Computed values

With PET-OMat-S (machine-learned potential), we obtain for the (11-20) surface of Ca2BiSb (R3m) (4.9 Å film) a surface formation energy of 0.56 J m-2.

Calculations on Cd₅HgSbSe₅ (R3) (dopants far apart) with r²SCAN yield a unit-cell parameter a of 7.581 angstrom, a unit cell dimension c of 43.27 angstrom and a d_min(Sb–Sb) of 8.435 angstrom.

With r²SCAN, we obtain for Zr on the Nb site (8-fold site) in Nb₃Ru₄In (R3̄m) (1 out of 12) a substitutional energy of -0.92 eV.

With HSE, we obtain for a (010)-oriented RaAg₂SiSe₄ surface (I222) (film thickness 10.9 Å) an EA of 3.39 eV.

With LDA, we obtain for V₂CuGa (P2₁/m) (remark: doubtful: it includes the strain energy of another functional's geometry) a ΔEf of -0.10 eV atom⁻¹.

Calculations on a (101)-oriented HfPdZn₄ surface (P4/mmm) (film thickness 11.5 Å) with HISS yield a calculated E_gap of 0.00 eV.

Calculations on Au substituting for Zn (next to 6 Cu, 2 Pd and 4 Zn) in PdCu5Zn6 (C2/m) (1 in 18) with GGA-PBEsol yield a substitutional energy of 0.14 eV.

Calculations on a neutral In-on-Y antisite in YScInN₃ (P2/m) (24-atom supercell, referenced to the pure elements) with SevenNet-0 (machine-learned potential) yield an E_form of 3.84 eV.

Calculations on a free-standing 2D crystal of Ti₂CF₂ MXene (number of layers: 3) with r²SCAN yield an average DOS within approximately ±0.2 eV of the Fermi level of 0.353 states/eV per atom.

With DD-r2SCANH, we obtain for Cl on the O site (4-fold site) in La₄Zr₃O₁₂ (R3̄) (1 out of 24) (remark: doubtful: the moment doesn't fit the electron count, so bands are partly filled on this k-mesh) a calculated largest gap near EF of 5.148 eV, a calculated E_gap (HOMO-LUMO) of 0.000 eV, a net μ_spin per cell of 0.778 Bohr magnetons and a max. atomic spin moment ms of 0.167 Bohr magnetons.

With MACE-MPA-0 (machine-learned potential), we obtain for a (101̄0)-oriented TaMoAs₂ surface (P3̄m1) (film thickness 8.6 Å) a surface formation energy of 1.31 J m-2.

Calculations on a (110)-oriented ScPdAuZn surface (F4̄3m) (film thickness 13.5 Å) with HISS+SOC (remark: doubtful: it includes the strain energy of another functional's geometry) yield a surface formation energy of 1.24 J m-2.

With r²SCAN, we obtain for Sc₂Zr₃Co₂ (P1̄) a unit-cell parameter a of 3.321 angstrom, a lattice parameter b of 5.791 angstrom, a unit cell dimension c of 7.937 angstrom, a theoretical density of 5.837 g/cm³, a mean nearest-neighbour (NN) spacing of 2.587 angstrom and an average distance from Zr to its 3 nearest neighbors of 2.619 angstrom.

With HSE, we obtain for Se on the Cl site (site 2 of 2) in Na₂CaPbCl₆ (R3) (1 out of 18) a substitutional energy of 2.86 eV.

With HSE, we obtain for a (112̄0)-oriented ordered InP₀.₂₅As₀.₇₅ surface (R3̄m) (film thickness 7.9 Å) (remark: doubtful: it includes the strain energy of another functional's geometry) a surface formation energy of 0.50 J m-2.

Calculations on Au₂GaTe₃ (Cc) with r²SCAN yield an average DOS within approximately ±0.4 eV of the Fermi level of 0.381 states/eV per atom.